First-principles data

Formula & Space group & System & Functional & Remark & Result & lab value \\
\hline
Ge3Si2 & R-3m & -2.4% biaxial strain in the (0001) plane & PET-OMAD-S (machine-learned potential) & - & volume 20.8 Å³ per atom & - \\
Zr3SSe3Te2 & - & atomically thin sheet & HSE06 hybrid DFT & doubtful: this k-mesh is coarse for a metal & ionization energy 5.35 eV & - \\
alpha-GeS & Pnma & at 2 GPa & GGA-PBEsol & - & density 4.653 g/cm³; mean distance to the nearest neighbour 2.436 Å; shortest distance from Ge to another atom 2.436 Å & GeS (Pnma) at ambient pressure: density = 4.24 g/cm³ (single crystal, 298 K) \\
Hf4Zr3N7 & R-3m & - & MACE-MPA-0 (machine-learned potential) & - & bulk modulus 264 GPa & - \\
Ga3PBiSb & P3m1 & - & GGA-PBE & - & volume 28.4 Å³ per atom & - \\
AuAg3In2 & P-6m2 & +3.6% biaxial strain in the (0001) plane, other dimensions held & r2SCAN+D3(BJ) & - & density of states within about 0.2 eV of the Fermi level 0.224 states/eV per atom & - \\
TiSiO4 & R-3m & at a pressure of 2 GPa & GGA-PBE & - & volume 20.2 Å³ per atom & - \\
Ti2TaMo3 & Cmmm & -2% biaxial strain in the (001) plane & vdW-DF-C09 & - & density of states within about 0.2 eV of the Fermi level 1.153 states/eV per atom & - \\
K2PbSnBr6 & P4/mmm & at a pressure of 2 GPa & PBE+D3 & - & hole mass (harmonic mean over directions) 0.048 m_e & - \\
Ag6Al5GaO12 & P-31m & at the lattice parameters of Ag6Al5InO12 & GGA-PBEsol & - & mean distance to the nearest neighbour 1.984 Å; mean distance from the Ga site to its 6 nearest neighbours 2.007 Å & - \\
Hf2ZrS6 & - & sheet, +1.5% biaxial strain in its plane & HSEsol & - & calculated band gap 2.08 eV & - \\
RhCo & P-6m2 & (10-10) biaxial strain, ε_∥ = +2.4%, ε_⊥ = 0 & SevenNet-l3i5 (machine-learned potential) & - & energy relative to the unstrained cell 17.02 meV/atom; mean in-plane stress, positive in tension 8.300 GPa & - \\
wurtzite Si0.5Ge0.5 & P6_3mc & (0001) plane strained biaxially by +2.4% & Tersoff (force field) & - & volume 22.1 Å³ per atom & - \\
gamma-Si3N4 & - & (001) plane strained biaxially by +1.5% & GGA-PBEsol & doubtful & hole mass (harmonic mean over directions) 0.789 m_e & - \\
CuPt-ordered InP0.5As0.5 & R3m & uniaxial strain ε = -0.5% along [0001] & GGA-PBEsol & doubtful: the gap is so narrow that the bands may be crossed or inverted & calculated smallest direct gap 0.031 eV & - \\
ordered CdSe0.5Te0.5 & P3m1 & (0001) biaxial strain, ε_∥ = +3%, ε_⊥ = 0 & mBJ & - & calculated band gap 1.35 eV & - \\